Computed values

harmonic transition-state theory on r2SCAN+rVV10//rev-vdW-DF2 predicts that the reaction MoO2I2* → MoOI2* + O* on Mo(110) precovered with 14.3 Zn per nm² (1.12 nm² cell) (remark: the same calculation in rev-vdW-DF2 missed its lab check on clean surfaces' barriers; DFT didn't follow the whole path; may be too fast, as any rise to the separated fragments isn't counted) has a log10 of the reaction probability per collision from the gas (300 °C) of 0.0.